Simulation summary

Task: estimate the harmonic transition-state theory on rev-vdW-DF2 result for the reaction MoF5* + SiCl3* → MoF4* + SiCl3F* on Si-terminated hexagonal MoSi2(10-11) (remark: this method missed its lab check on barriers; the surface itself rearranges; further bonds break past the saddle).
Answer: log10 of the forward rate coefficient in s⁻¹ per surface site at 200 °C, for unit coverages of the reactants -1.1, log10 of the forward rate coefficient in s⁻¹ per surface site at 300 °C, for unit coverages of the reactants 1.5, log10 of the forward rate coefficient in s⁻¹ per surface site at 400 °C, for unit coverages of the reactants 3.2 and log10 of the reverse rate constant in s⁻¹ at 300 °C, per site at unit coverages -2.0